cubic LaNi₂(111) deposited on orthorhombic CsS(010) by r2SCAN+rVV10 with HSE06 band edges (remark: this method failed a lab check: a barrier's change between two metals on one substrate) -> n-SBH 1.08 eV, p-SBH 1.62 eV
gallium nitride (101̄0) covered by tantalum diboride by r2SCAN with HSE06 band edges (remark: this method failed its lab check) -> n-SBH 0.57 eV, p-SBH 2.58 eV
ScSn2 on SiGe(110) by r2SCAN with HSE06 band edges (remark: this method failed its lab check) -> n-SBH 0.52 eV, p-SBH 0.52 eV
tetragonal molybdenum disilicide (101) deposited on cubic Cu₃VS₄(110) by r2SCAN+rVV10 with HSE06 band edges (remark: this method failed a lab check: a barrier's change between two metals on one substrate) -> n-SBH 0.70 eV, p-SBH 1.30 eV
gallium nitride (101̄0) covered by nickel diantimonide by r2SCAN with HSE06 band edges (remark: this method failed its lab check) -> n-SBH 0.98 eV, p-SBH 2.17 eV
cubic niobium carbide (100) deposited on ferroelectric orthorhombic zirconia(100) by r2SCAN+rVV10 with HSE06 band edges (remark: this method failed a lab check: a barrier's change between two metals on one substrate) -> n-SBH 1.53 eV, p-SBH 3.97 eV
diamond(100) covered by dinickel germanide by r2SCAN with HSE06 band edges (remark: this method failed its lab check) -> n-SBH 4.67 eV, p-SBH 0.62 eV
TaN on CdZnTe2(001) by r2SCAN with HSE06 band edges (remark: this method failed a lab check: a barrier's change between two contacts on one III–V crystal; this method failed a lab check: a barrier's change between two nitrides or other such compounds on Si or Ge) -> n-SBH 0.63 eV, p-SBH 0.85 eV
In on AlP(110) by r2SCAN with HSE06 band edges (remark: this method failed a lab check: a barrier's change between two contacts on one III–V crystal; this method failed a lab check: a barrier's change between two nitrides or other such compounds on Si or Ge) -> n-SBH 1.10 eV, p-SBH 1.15 eV
amorphous Si₀.₇Ta₀.₃O₁.₈₄N₀.₂/4H-SiC interface by r2SCAN with hybrid band edges (remark: a learned potential made the glass; this method failed a lab check: barrier for electrons) -> conduction-band offset (Si₀.₇Ta₀.₃O₁.₈₄N₀.₂ minus 4H-SiC) 1.713 eV
the interface of TiN(111) on 4H-SiC(0001) by HSE06 (remark: the cell has a built-in field; an idealized interface; the same calculation in r2SCAN failed its lab check on Si and Ge) -> n-type Schottky barrier height 1.76 eV, Φ_Bp 1.37 eV
AlGaN₂(0001̄) covered by ZrNi₂Ga by r2SCAN with HSE06 band edges (remark: this method failed its lab check) -> n-SBH 2.18 eV, p-SBH 2.01 eV